DFT results

PBE run on tetragonal calcium zirconium titanium oxide (Ca2ZrTiO6) in P4/mmm, no. 123 (remark: doubtful) finished: electron effective mass = 0.69 mₑ
PET-OMat-S (machine-learned potential) run on orthorhombic ordered PtGe0.5Si0.5 in Pmn21, no. 31 finished: volume = 16.1 Å³/atom
PBEsol run on Mn2Fe2PtNi3 in Amm2 finished: formation energy per atom = -0.02 eV/atom
PET-OMat-S (machine-learned potential) run on monoclinic ordered Si0.5Ge0.5 in C2/m, no. 12 finished: Debye temperature from elastic constants = 436.5 K
LDA run on Fe3CoB4 in C2221 finished: net magnetic moment μ = 0.54 μB per atom
PBE+D3(BJ) run on trigonal BiCuAsCl in P3m1, no. 156 finished: volume = 26.7 Å³/atom
rev-vdW-DF2 run on trigonal VMo3S7Se in P3m1, no. 156, -1.5% biaxial strain in the (0001) plane finished: volume = 17.5 Å³/atom
PET-OMat-S+D3(BJ) (machine-learned potential) run on orthorhombic titanium molybdenum cobalt silicide (TiMoCo2Si2) in Pmc21, no. 26, at 16 GPa finished: volume = 11.6 Å³/atom
PBEsol run on trigonal gadolinium ytterbium aluminum oxide (GdYbAl2O6) in P-3m1, no. 164, at 10 GPa (remark: 4f levels left out) finished: computed bandgap = 3.34 eV
PBE run on monoclinic PbSi2Ge3 in Cm, no. 8 finished: lowest optical phonon frequency at Γ (imaginary shown as negative) = 47.02 cm-1
GW (G₀W₀@PBE) run on rhombohedral strontium titanium trioxide (SrTiO3) in R3m, no. 160 finished: computed bandgap = 3.76 eV; vs experiment: SrTiO3 (perovskite): band gap = 3.2 eV (approximate value)
r²SCAN run on CrB-type RhTh finished: DOS within ~0.2 eV of E_F = 0.576 states/eV per atom, average electron speed at the Fermi level = 6.061 10⁵ m/s, arithmetic mean of the Voigt and Reuss shear moduli = 22.07 GPa, polycrystalline Young's modulus (Hill) = 62.36 GPa, ν (Hill average) = 0.413, polycrystalline longitudinal sound velocity = 3.523 km s⁻¹
PBE run on orthorhombic MnPBr in Pca21, no. 29, spins ferromagnetic finished: volume = 17.1 Å³/atom
SevenNet-l3i5 (machine-learned potential) run on YCd4BiO4 in P4/mmm (remark: without LO-TO splitting) finished: ω_max(Γ) = 407 cm-1
PBEsol run on In3GaSb4 in Pmm2 finished: lowest optical phonon frequency at Γ (imaginary shown as negative) = 37.44 cm-1
SevenNet-0 (machine-learned potential) run on orthorhombic lead metastannate (PbSnO3) in Amm2, no. 38 finished: formation energy per atom = -1.42 eV/atom